At the r2SCAN+rVV10 level, the band of the Si-O stretch of OH bonded to Si (3 modes per cell) at the reacting site before the step O-H* + SiMe3Cl → O-SiMe3* + HCl on amorphous SiO2 slab bearing 4.1 OH per square nanometer of surface (1.5 nm² supercell) (remark: such values missed their lab check in r2SCAN+rVV10; one small patch, and a learned potential made the glass) shows a harmonic wavenumber (intensity-weighted mean) of 955 cm-1 and a harmonic wavenumber with D in place of H of 946 cm-1.
According to DFT-PBEsol, the band of the antisymmetric Mo-F stretch of F bonded to Mo (one mode per cell) at the reacting site after the step MoF6 → MoF5* + F* on clean monoclinic HfO2(-111) surface (1.3 nm² supercell) (remark: such values missed their lab check in r2SCAN+rVV10; other bonds also changed, which the equation doesn't show; the product may have lower forms) has a harmonic wavenumber of 624 cm-1.
According to r2SCAN+rVV10, the band of the bend of OH bonded to Ga and In (the lower in wavenumber of 2 such; one mode per cell) at the reacting site before the step O-H* + O-MoO2Cl* → (O)2MoO2* + HCl (earlier: MoO2Cl2 binds at O-H and loses Cl as HCl) on amorphous InGaZnO4 slab bearing 6.9 OH per square nanometer of surface (1.2 nm² supercell) (remark: such values missed their lab check in r2SCAN+rVV10; one small patch, and a learned potential made the glass) has a harmonic wavenumber of 681 cm-1 and a harmonic wavenumber with D in place of H of 488 cm-1.
According to RPBE at r2SCAN's lattice, the complex formed by Zr substituting for Y and a H interstitial in C-type Y2O3 (charge -1, C1 symmetry, local vibrational mode: the 3rd highest of 3) has a harmonic wavenumber of 940 cm-1.
According to HSE06 at r2SCAN's lattice, the complex formed by Ge substituting for Zr and Si substituting for Zr in monoclinic ZrO2 (charge 0, C1 symmetry, local vibrational mode: the highest of 2, mainly a stretch of O-Si) (remark: its lab check passed, but had no case like this) has a harmonic wavenumber of 940 cm-1.
According to DFT-PBEsol, the band of the Al-O stretch of OH bonded to Al (mixed with the bend of OH bonded to Al; 3 modes per cell) at the reacting site before the step O-H* + Hf(NMe2)4 → O-Hf(NMe2)3* + HNMe2 on AlN(10-10) slab with a single H adsorbed on every top-layer N and a single OH on every top-layer Al (0.9 nm² supercell) has a harmonic wavenumber (intensity-weighted mean) of 760 cm-1.
According to DFT-PBEsol, the band of the skeletal bend at Ge bonded to three Ge and N (one mode per cell) at the reacting site after the step Hf(NEtMe)4 → Hf(NEtMe)3* + NEtMe* on Ge(100)-p(2×2) (clean, buckled dimers) (1.3 nm² supercell) (remark: another conformer than in r2SCAN+rVV10; the product may have lower forms) has a harmonic wavenumber of 303 cm-1.
At the rev-vdW-DF2 level, the band of the skeletal bend at CH bonded to two C and two Ru (mixed with the skeletal bend at CH bonded to two C and Ru; Ru-C stretch of CH bonded to two C and Ru; one mode per cell) at the reacting site after the step RuCp2 → Ru(C5H5)* + C5H5* on adsorbate-free Ru(0001) (1.0 nm² supercell) (remark: such values missed their lab check in r2SCAN+rVV10; the product may have lower forms) shows a harmonic wavenumber of 585 cm-1.
According to DFT-PBEsol, the band of the Ir-C stretch of CH2 bonded to C and Ir (2 modes per cell) at the reacting site after the step ZnEt* → Zn* + Et* (earlier: ZnEt2 dissociates at its bond to Et) on adsorbate-free Ir(111) (1.0 nm² supercell) (remark: such values missed their lab check in r2SCAN+rVV10; the product may have lower forms) has a harmonic wavenumber (intensity-weighted mean) of 478 cm-1.
According to DFT-PBEsol, the band of the rock of CH3 bonded to Si (the 3rd highest in wavenumber of 3 such; one mode per cell) at the reacting site after the step SiMe3(NMe2) → SiMe3* + NMe2* on bare α-Al2O3(0001) (1.4 nm² cell) (remark: such values missed their lab check in r2SCAN+rVV10; other bonds also changed, which the equation doesn't show; the product may have lower forms) has a harmonic wavenumber of 697 cm-1.
At the r2SCAN+rVV10 level, the band of the wag of NH2 bonded to Si (the lower in wavenumber of 2 such; one mode per cell) at the reacting site after the step N-H* + SiMe3(NMe2) → N-SiMe3* + HNMe2 on (2×1)-reconstructed Si(100) surface with each dimer capped by one NH2 and one H and all NH2 on the same side of the row (1.2 nm² supercell) (remark: the product may have lower forms) shows a harmonic wavenumber of 558 cm-1 and a harmonic wavenumber with D in place of H of 444 cm-1.
At the rev-vdW-DF2 level, the band of the C-H stretch of CH bonded to two C and two Mo (the lower in wavenumber of 2 such; one mode per cell) at the reacting site after the step C5H5* → C5H4* + H* (earlier: Cp is adsorbed alone) on adsorbate-free Mo(110) (1.1 nm² supercell) (remark: such values missed their lab check in r2SCAN+rVV10; the product may have lower forms) shows a harmonic wavenumber of 2720 cm-1.
At the rev-vdW-DF2 level, the band of the C-H stretch of CH bonded to three C (16 modes per cell) on hydrogen-terminated diamond (111) surface with one H on each surface C (0.9 nm² supercell) shows a harmonic wavenumber (intensity-weighted mean) of 2862 cm-1.
According to rev-vdW-DF2, the band of the wag of SH2 bonded to Zn (mixed with the rock of SH2 bonded to Zn; the 2nd highest in wavenumber of 3 such; one mode per cell) at the reacting site after the step S-H* + MoO2Cl2 → S-MoO2Cl* + HCl on sphalerite-type ZnS(110) with a 2:1 mix of molecular and dissociated (SH + H) H2S, totaling one molecule per surface Zn (1.2 nm² supercell) (remark: the product may have lower forms) has a harmonic wavenumber of 553 cm-1.
According to rev-vdW-DF2, the band of the symmetric N-H stretch of weakly hydrogen-bonded NH2 bonded to Si (one mode per cell) at the reacting site after the step N-H* + Hf(NMe2)4 → N-Hf(NMe2)3* + HNMe2 on β-Si3N4(10-10) with NH2 and NH coverages of 4.5 and 4.5 nm⁻² (1.3 nm² supercell) (remark: such values missed their lab check in r2SCAN+rVV10; the product may have lower forms) has a harmonic wavenumber of 3332 cm-1.
According to PBEsol at r2SCAN's lattice, the complex formed by Si substituting for Ge and a missing O atom in rutile GeO2 (P42/mnm) (charge 0, C2v symmetry, local vibrational mode: the highest of 2, mainly a stretch of O-Si) (remark: its lab check passed, but had no case like this) has a harmonic wavenumber of 900 cm-1.
At the PBEsol at r2SCAN's lattice level, N on O's site next to Si on La's site in hexagonal La2O3 (P-3m1) (charge +3, at a 4-fold site of O, C1 symmetry, local vibrational mode: the highest of 5, mainly a stretch of O-N) (remark: its lab check passed, but had no case like this) shows a harmonic wavenumber of 1082 cm-1.
According to DFT-r2SCAN, a N interstitial in zinc-blende GaAs (charge +1, Cs symmetry, local vibrational mode: the 3rd highest of 3) (remark: the structure may be metastable in r2SCAN; may lie within the host's longitudinal optical band) has a harmonic wavenumber of 300 cm-1, a harmonic wavenumber (64-site cell, one k-point) of 300 cm-1 and a harmonic wavenumber (¹⁵N in place of ¹⁴N at the defect's N) of 298 cm-1.
At the rev-vdW-DF2 level, the band of the rock of CH3 bonded to Si (mixed with the antisymmetric Si-C stretch of CH3 bonded to Si; the 2nd highest in wavenumber of 3 such; 2 modes per cell) at the reacting site after the step O-H* + SiMe3(NMe2) → O-SiMe3* + HNMe2 on Si0.5Ge0.5(100), with OH on each dimer's Si and H on its Ge, on alternate sides of the row (1.2 nm² cell) (remark: one random arrangement of the alloy; the product may have lower forms) shows a harmonic wavenumber (intensity-weighted mean) of 750 cm-1.
At the HSE06 at r2SCAN's lattice level, the complex formed by In substituting for Cd and P substituting for Te in sphalerite-type CdTe (charge 0, C3v symmetry, local vibrational mode: the highest of 2, mainly a stretch of In-P) shows a harmonic wavenumber (64-site cell, one k-point) of 318 cm-1.
At the DFT-PBEsol level, N substituting for S in tungstenite (WS2) (P63/mmc) (2H polytype, at the measured lattice, charge -1, C3v symmetry, local vibrational mode: the highest of 3) shows a harmonic wavenumber of 588 cm-1.
According to HSE06 at r2SCAN's lattice, B on Si's site next to Mg on Si's site in 4H-SiC (P63mc) (4H polytype, charge 0, C1 symmetry, local vibrational mode: the 3rd highest of 3, mostly of atoms other than the defect's B, in a phonon gap) (remark: its lab check passed, but had no case like this; the ground state's spin is unsure) has a harmonic wavenumber of 673 cm-1.
According to RPBE at r2SCAN's lattice, Sn on Ga's site next to interstitial N in wurtzite GaN (P63mc) (charge 0, C1 but nearly Cs symmetry, local vibrational mode: the 3rd highest of 4, in a phonon gap) (remark: its lab check passed, but had no case like this) has a harmonic wavenumber of 495 cm-1.
According to r2SCAN+rVV10, the band of the rock of CH3 bonded to Si (the 3rd highest in wavenumber of 3 such; one mode per cell) at the reacting site after the step SiMe3(NMe2) → SiMe3* + NMe2* on bare Cu(111) (0.9 nm² cell) (remark: such values missed their lab check in r2SCAN+rVV10; the product may have lower forms) has a harmonic wavenumber of 683 cm-1 and a harmonic wavenumber with D in place of H of 511 cm-1.
According to r2SCAN+rVV10, the band of the Ru-C stretch of C bonded to O and Ru (mixed with the skeletal bend at C bonded to three C and Ru; skeletal bend at Ru bonded to three Al and six C; one mode per cell) at the reacting site after the step Ru(dmbd)(CO)3 → Ru(dmbd)(CO)2* + CO* (dmbd = 2,3-dimethylbutadiene) on adsorbate-free Al(111) (1.1 nm² supercell) (remark: such values missed their lab check in r2SCAN+rVV10; the product may have lower forms) has a harmonic wavenumber of 460 cm-1.